Crystal  Space group  Case  Method  Remark  Net magnetic moment [μB/atom]  experiment
(100)-oriented lanthanum cobalt phosphide oxide surface  #129  slab thickness = 9.7 Å  GGA-PBEsol  -  0.00  -
(111)-oriented RhNi$_{3}$ surface  #221  slab thickness = 6.2 Å  vdW-DF-cx  doubtful  0.75  -
(010)-oriented CrRh$_{5}$ surface  #65  slab thickness = 11.2 Å  r2SCAN+rVV10  -  0.21  -
Rb2RhCo2S4  Fmmm  (110) surface, 7.4 Å film  HISS  -  0.48  -
TiCo$_{3}$Al$_{2}$  #123  -  GGA-PBEsol  -  0.07  -
(101)-oriented MnAu$_{4}$Ag surface  #123  slab thickness = 9.4 Å  r²SCAN  not the ground state  0.75  -
CoPt  I41/amd  -  r²SCAN  -  1.19  CoPt (CuAu type, P4/mmm): saturation moment per atom = 1 μB (0 K, ordered state)
(10$\bar{1}$0)-oriented FrMnBr$_{3}$ surface  #194  slab thickness = 19.8 Å  r2SCAN+rVV10  not the ground state  1.00  -